Crystal & Space group & Functional & Net magnetic moment [μB/atom] \\
\hline
USiO4 & I41/amd & GGA-PBEsol & 0.33 \\